Within HSE06 on r²SCAN geometries, a Zn atom (bonded to 4 O; 2.77 Å from the defect) at an O vacancy holding one H (charge -1; as H on metal; the missing O was bonded to 1 Ga and 3 Zn; nearest metals Zn at 1.7 Å, Ga at 1.9 Å, Zn at 1.9 Å, Zn at 2.0 Å and Zn at 3.5 Å) in non-crystalline Ga-Zn oxide of metal composition Ga:Zn = 1:2 (remark: such values missed their lab check; a learned potential made the glass; it may ionize in a larger cell; metals trap two of the electrons, and in HSE06 such forms are almost never as stable as charge +1) is found to have a quadrupole coupling C_Q of ⁶⁷Zn of 14.0 MHz.
A Zn atom (bonded to 4 O; 2.33 Å from the defect) at interstitial H (charge -1; as a hydroxyl; nearest metals In at 2.2 Å, Zn at 2.3 Å, Zn at 2.3 Å, Zn at 2.5 Å and Zn at 2.8 Å) in amorphous In-Zn oxide (In:Zn = 1:1) was studied in r2SCAN (remark: such values missed their lab check; a learned potential made the glass; it may ionize in a larger cell; metals trap two of the electrons, and in HSE06 such forms are almost never as stable as charge +1), where its quadrupole coupling C_Q of ⁶⁷Zn equals 27.6 MHz and its field-gradient asymmetry η equals 0.28.
Within r2SCAN, a Zn atom (bonded to 4 O; 3.70 Å from the defect) at interstitial H (charge +1; as a hydroxyl; nearest metals Zn at 2.3 Å, Zn at 2.3 Å, Zn at 2.5 Å, Zn at 2.6 Å and Zn at 2.6 Å) in non-crystalline Ga-Zn oxide of metal composition Ga:Zn = 1:5 (remark: such values missed their lab check; a learned potential made the glass) is found to have a quadrupole coupling C_Q of ⁶⁷Zn of 20.5 MHz and a field-gradient asymmetry η of 0.87.
Within HSE06 on r²SCAN geometries, a Zn atom (bonded to 4 O at 1.92 to 2.00 Å) (the lower in coupling of 2 such) in non-crystalline In-Zn oxide of metal composition In:Zn = 1:5 (non-defective cell, melt-quench realization 5) (remark: such values missed their lab check; a learned potential made the glass) is found to have a quadrupole coupling C_Q of ⁶⁷Zn of -16.5 MHz.
Within r2SCAN, a Zn atom (bonded to 5 O; 2.96 Å from the defect) at interstitial H (charge -1; as a hydroxyl; nearest metals Zn at 2.4 Å, Zn at 2.5 Å, Ga at 2.6 Å, Ga at 2.8 Å and Zn at 3.0 Å) in non-crystalline Ga-Zn oxide of metal composition Ga:Zn = 1:1 (remark: such values missed their lab check; a learned potential made the glass; metals trap two of the electrons; includes a lasting rearrangement of the glass; the sign means little, as η is near 1) is found to have a quadrupole coupling C_Q of ⁶⁷Zn of -17.2 MHz and a field-gradient asymmetry η of 0.92.
A Zn atom (bonded to 4 O; 3.22 Å from the defect) (the higher in coupling of 2 such) at an O vacancy (charge 0; the missing O was bonded to 2 In and 2 Zn; nearest metals In at 1.7 Å, Zn at 2.1 Å, Zn at 2.4 Å, In at 2.6 Å and Zn at 3.2 Å) in non-crystalline In-Zn oxide of metal composition In:Zn = 1:2 was studied in HSE06 on r²SCAN geometries (remark: such values missed their lab check; a learned potential made the glass; it may ionize in a larger cell), where its quadrupole coupling C_Q of ⁶⁷Zn equals 27.7 MHz.
A Zn atom (bonded to 5 O; 3.84 Å from the defect) at interstitial H (charge -1; as H on metal; nearest metals In at 1.8 Å, Zn at 1.9 Å, Zn at 2.5 Å, Zn at 3.0 Å and Zn at 3.0 Å) in amorphous InGaZnO_x (In/Ga/Zn molar ratio 1/3/6) was studied in HSE06 on r²SCAN geometries (remark: such values missed their lab check; a learned potential made the glass; usually not the lowest form at this charge), where its quadrupole coupling C_Q of ⁶⁷Zn equals -6.8 MHz.
Within HSE06 on r²SCAN geometries, a Zn atom (bonded to 4 O; to 5 O without the defect; 2.31 Å from the defect) at an O vacancy (charge +2; the missing O was bonded to 4 In and 1 Zn; nearest metals Zn at 2.3 Å, In at 2.4 Å, In at 2.4 Å, In at 2.5 Å and In at 2.8 Å) in non-crystalline In-Zn oxide of metal composition In:Zn = 2:1 (remark: such values missed their lab check; a learned potential made the glass; includes a lasting rearrangement of the glass) is found to have a quadrupole coupling C_Q of ⁶⁷Zn of -10.5 MHz.
A Zn atom (bonded to 4 O; 2.38 Å from the defect) at interstitial H (charge -1; as a hydroxyl; nearest metals Zn at 2.4 Å, Zn at 2.4 Å, In at 2.6 Å, In at 2.7 Å and Ga at 3.1 Å) in amorphous In-Ga-Zn oxide (In:Ga:Zn = 5:1:6) was studied in LAK on r²SCAN geometries (remark: such values missed their lab check; a learned potential made the glass; it may ionize in a larger cell; metals trap two of the electrons, and in HSE06 such forms are almost never as stable as charge +1), where its quadrupole coupling C_Q of ⁶⁷Zn equals 19.4 MHz.
A Zn atom (bonded to 4 O; 2.55 Å from the defect) at an O vacancy (charge +2; the missing O was bonded to 1 Ga and 2 Zn; nearest metals Zn at 2.4 Å, Zn at 2.5 Å, Ga at 3.0 Å, Zn at 3.1 Å and Ga at 3.3 Å) in amorphous InGaZnO_x (In/Ga/Zn molar ratio 1/1/2) was studied in HSE06 on r²SCAN geometries (remark: such values missed their lab check; a learned potential made the glass), where its quadrupole coupling C_Q of ⁶⁷Zn equals 45.3 MHz.
Within LAK on r²SCAN geometries, a Zn atom (bonded to 5 O; 3.85 Å from the defect) at an O vacancy (charge +2; the missing O was bonded to 1 Ga and 2 Zn; nearest metals Zn at 2.1 Å, Ga at 2.1 Å, Zn at 2.9 Å, In at 2.9 Å and Ga at 3.1 Å) in InGaZnO<sub>4</sub> quenched into the amorphous state at 3 K ps⁻¹ (remark: such values missed their lab check; a learned potential made the glass; includes a lasting rearrangement of the glass) is found to have a quadrupole coupling C_Q of ⁶⁷Zn of 16.4 MHz.
Within HSE06 on r²SCAN geometries, a Zn atom (bonded to 4 O at 1.93 to 1.98 Å) in amorphous In-Zn oxide (In:Zn = 1:3) (defect-free, quenched sample 6) (remark: such values missed their lab check; a learned potential made the glass) is found to have a quadrupole coupling C_Q of ⁶⁷Zn of 15.5 MHz.